Calculated properties

When gaseous PCl5 (name: phosphorus pentachloride) is calculated with ωB97M-V without VV10//ωB97X-D3(BJ), the dipole moment is 0.00 D and the mean static electronic polarizability is 14.3 Å³.
We ran ωB97M-V without VV10//ωB97X-D3(BJ) on gaseous SnH2(OMe)2 (name: dihydridodimethoxotin) and found that its dipole moment is 0.68 D.
We ran PBE0-D3(BJ) on gaseous [SrMe2]2 and found that its dipole moment is 10.16 D, its HOMO energy is -4.50 eV, its calculated HOMO-LUMO gap is 2.91 eV, its zero-point energy is 343.3 kJ/mol, its standard entropy at 298 K is 529 J/(mol K) and its harmonic wavenumber of the strongest infrared band is 333 cm-1.
When the oxygen–vanadium neutral-atom pair in isolation (lowest state found, a positive value means V is the positive end of the dipole) is calculated with scalar-relativistic r²SCAN, the dipole moment (0.9 Å apart) is -2.91 D, the dipole moment (1 Å apart) is -2.04 D, the dipole moment (1.1 Å apart) is -0.96 D, the dipole moment (1.2 Å apart) is 0.12 D, the dipole moment (1.3 Å apart) is 1.14 D and the dipole moment (1.4 Å apart) is 2.07 D.
We ran scalar-relativistic r²SCAN on the potassium–chromium neutral-atom pair in isolation (lowest state found, a positive value means Cr is the positive end of the dipole) and found that its dipole moment (1.1 Å apart) is 1.06 D, its dipole moment (1.2 Å apart) is 0.81 D, its dipole moment (1.3 Å apart) is 0.18 D, its dipole moment (1.4 Å apart) is -0.60 D, its dipole moment (1.5 Å apart) is -4.97 D and its dipole moment (1.6 Å apart) is -5.17 D.
We ran ωB97X-D3(BJ) on gaseous TaH(CH3)3Cl and found that its dipole moment is 1.07 D.
When gaseous Sc(vinyl)Cl2 is calculated with PBE0-D3(BJ), the dipole moment is 3.32 D, the HOMO energy is -8.19 eV, the calculated HOMO-LUMO gap is 5.81 eV, the zero-point energy is 111.9 kJ/mol, the standard entropy at 298 K is 371 J/(mol K) and the harmonic wavenumber of the strongest infrared band is 470 cm-1.
When gaseous HfCl3(NEt2) (name: trichloro(diethylamido)hafnium) is calculated with ωB97M-V without VV10//ωB97X-D3(BJ), the dipole moment is 3.73 D.
We ran scalar-relativistic r²SCAN on the phosphorus–niobium neutral-atom pair in isolation (lowest state found, a positive value means Nb is the positive end of the dipole) and found that its dipole moment (1.8 Å apart) is 2.81 D and its dipole moment (2 Å apart) is 3.72 D.
We ran PBE0-D3(BJ) on gaseous Ga(NiPr2)3 and found that its dipole moment is 0.12 D, its HOMO energy is -5.58 eV, its calculated HOMO-LUMO gap is 5.35 eV, its zero-point energy is 1535.8 kJ/mol, its standard entropy at 298 K is 779 J/(mol K) and its harmonic wavenumber of the strongest infrared band is 1230 cm-1.
When gaseous GeMe3(OSiMe3) (name: trimethyl(trimethylsiloxy)germane) is calculated with ωB97M-V without VV10//ωB97X-D3(BJ), the dipole moment is 1.36 D.
We ran PBE0-D3(BJ) on gaseous SbH2(vinyl) and found that its dipole moment is 0.66 D, its HOMO energy is -7.20 eV, its calculated HOMO-LUMO gap is 6.69 eV, its zero-point energy is 145.0 kJ/mol, its standard entropy at 298 K is 305 J/(mol K) and its harmonic wavenumber of the strongest infrared band is 1947 cm-1.
When gaseous WO(OOH)Cl3 is calculated with ωB97X-D3(BJ), the dipole moment is 2.01 D.
We ran ωB97M-V without VV10//ωB97X-D3(BJ) on gaseous Ge(OMe) (name: methoxogermanium) and found that its dipole moment is 1.07 D.
When the calcium–bromine neutral-atom pair in isolation (lowest state found, a positive value means Br is the positive end of the dipole) is calculated with scalar-relativistic r²SCAN, the dipole moment (1.2 Å apart) is 0.71 D, the dipole moment (1.3 Å apart) is 0.56 D, the dipole moment (1.4 Å apart) is -0.61 D, the dipole moment (1.5 Å apart) is -1.77 D, the dipole moment (1.6 Å apart) is -2.10 D and the dipole moment (1.8 Å apart) is -2.05 D.
We ran ωB97M-V without VV10//ωB97X-D3(BJ) on gaseous ZrOCl (name: chlorooxozirconium) and found that its dipole moment is 5.29 D.
When the beryllium–bismuth neutral-atom pair in isolation (lowest state found, a positive value means Bi is the positive end of the dipole) is calculated with scalar-relativistic r²SCAN, the dipole moment (0.45 Å apart) is -1.66 D, the dipole moment (0.5 Å apart) is -1.46 D, the dipole moment (0.6 Å apart) is -0.95 D, the dipole moment (0.7 Å apart) is 0.48 D, the dipole moment (0.8 Å apart) is 1.03 D and the dipole moment (0.9 Å apart) is 0.52 D.
When the iron–lead neutral-atom pair in isolation (lowest state found, a positive value means Pb is the positive end of the dipole) is calculated with scalar-relativistic r²SCAN, the dipole moment (0.8 Å apart) is 1.21 D, the dipole moment (0.9 Å apart) is -2.27 D, the dipole moment (1 Å apart) is -0.96 D, the dipole moment (1.1 Å apart) is 0.09 D, the dipole moment (1.2 Å apart) is -1.01 D and the dipole moment (1.3 Å apart) is -0.97 D.
When the zirconium–lanthanum neutral-atom pair in isolation (lowest state found, a positive value means La is the positive end of the dipole) is calculated with scalar-relativistic r²SCAN, the dipole moment (1.4 Å apart) is 1.10 D, the dipole moment (1.5 Å apart) is 1.20 D, the dipole moment (1.6 Å apart) is 1.09 D, the dipole moment (1.8 Å apart) is 0.75 D, the dipole moment (2 Å apart) is 1.20 D and the dipole moment (2.2 Å apart) is 3.44 D.
When gaseous TaO(OiPr)3 is calculated with PBE0-D3(BJ), the dipole moment is 0.64 D, the HOMO energy is -7.97 eV, the calculated HOMO-LUMO gap is 7.73 eV, the zero-point energy is 782.4 kJ/mol, the standard entropy at 298 K is 595 J/(mol K) and the harmonic wavenumber of the strongest infrared band is 1164 cm-1.
We ran ωB97X-D3(BJ) on gaseous Zn(CH3)Cl and found that its dipole moment is 2.49 D.
When the indium–barium neutral-atom pair in isolation (lowest state found, a positive value means Ba is the positive end of the dipole) is calculated with scalar-relativistic r²SCAN, the dipole moment (0.35 Å apart) is 0.49 D, the dipole moment (0.4 Å apart) is 3.90 D, the dipole moment (0.45 Å apart) is 0.96 D, the dipole moment (0.5 Å apart) is 0.20 D, the dipole moment (0.6 Å apart) is 0.03 D and the dipole moment (0.7 Å apart) is 1.39 D.
When gaseous Fe(CO)4(OH2) (name: aquatetracarbonyliron) is calculated with ωB97M-V without VV10//ωB97X-D3(BJ), the dipole moment is 4.10 D.
We ran scalar-relativistic r²SCAN on the iron–rhodium neutral-atom pair in isolation (lowest state found, a positive value means Rh is the positive end of the dipole) and found that its dipole moment (0.25 Å apart) is -2.12 D, its dipole moment (0.3 Å apart) is 0.02 D, its dipole moment (0.35 Å apart) is 1.54 D, its dipole moment (0.4 Å apart) is 1.43 D, its dipole moment (0.45 Å apart) is 1.59 D and its dipole moment (0.5 Å apart) is 2.46 D.
We ran ωB97X-D3(BJ) on gaseous Rh(CH2CHCHCH2)(SiH3) and found that its dipole moment is 1.38 D.
We ran ωB97M-V without VV10//ωB97X-D3(BJ) on gaseous Si(NH2)(OMe)2 (name: amidodimethoxosilicon) and found that its dipole moment is 0.84 D.
We ran scalar-relativistic r²SCAN on the strontium–silver neutral-atom pair in isolation (lowest state found, a positive value means Ag is the positive end of the dipole) and found that its dipole moment (1.3 Å apart) is -6.34 D, its dipole moment (1.4 Å apart) is -6.45 D, its dipole moment (1.5 Å apart) is -6.48 D, its dipole moment (1.6 Å apart) is -1.27 D, its dipole moment (1.8 Å apart) is -1.50 D and its dipole moment (2 Å apart) is -1.63 D.
When the carbon–osmium neutral-atom pair in isolation (lowest state found, a positive value means Os is the positive end of the dipole) is calculated with scalar-relativistic r²SCAN, the dipole moment (0.2 Å apart) is -2.28 D, the dipole moment (0.25 Å apart) is -2.90 D, the dipole moment (0.3 Å apart) is -3.66 D, the dipole moment (0.35 Å apart) is -3.77 D, the dipole moment (0.4 Å apart) is -3.29 D and the dipole moment (0.45 Å apart) is -2.99 D.
When the selenium–tin neutral-atom pair in isolation (lowest state found, a positive value means Sn is the positive end of the dipole) is calculated with scalar-relativistic r²SCAN, the dipole moment (2.2 Å apart) is 2.27 D.
When gaseous VH4 is calculated with PBE0-D3(BJ), the dipole moment is 0.00 D, the HOMO energy is -8.00 eV, the calculated HOMO-LUMO gap is 4.41 eV, the zero-point energy is 57.8 kJ/mol, the standard entropy at 298 K is 241 J/(mol K) and the harmonic wavenumber of the strongest infrared band is 1807 cm-1.
When gaseous SnCl3(OAc) (name: (acetato)trichlorotin) is calculated with ωB97M-V without VV10//ωB97X-D3(BJ), the dipole moment is 4.23 D.
We ran ωB97M-V without VV10//ωB97X-D3(BJ) on gaseous CoO(OH) (name: hydroxooxocobalt) and found that its dipole moment is 2.15 D.